r2SCAN predicts that ScSbO4(11-1) surface (space group P2/c) has a γ_surf of 1.21 J/m^2. r2SCAN gives CaMgF4(110) surface (space group C2/c) a γ_surf of 0.72 J/m^2. r2SCAN gives Zr5CuIn3(20-21) surface (space group P-62m) a γ_surf of 1.71 J/m^2. r²SCAN+rVV10 gives zinc thioaluminate(211) surface (space group I-4) a γ_surf of 0.89 J/m^2. r2SCAN gives ZrCoCu(021) surface (space group Cmcm) (NM calculation) a γ_surf of 2.04 J/m^2. r2SCAN gives KSnTe2(312) surface (space group I4/mcm) (remark: perhaps lowered by a distortion) a γ_surf of 0.16 J/m^2. r2SCAN gives the (010) surface of Ca2Ga3Si (space group Pmm2) a γ_surf of 1.08 J/m^2. r2SCAN predicts that the (113) surface of LaPd2Al2 (space group P4/nmm) has a γ_surf of 1.31 J/m^2. PBEsol predicts that BaPd3Cu2(11-21) surface (space group P6/mmm) has a γ_surf of 1.33 J/m^2. r2SCAN gives BaGaSiH(01-11) surface (space group P3m1) (remark: may be polar) a γ_surf of 0.82 J/m^2. r²SCAN+rVV10 gives ordered ZnTe0.2Se0.8(312) surface (space group I-4) a γ_surf of 0.52 J/m^2. r2SCAN predicts that the (103) surface of ZrCoNi (space group Imma) has a γ_surf of 2.21 J/m^2.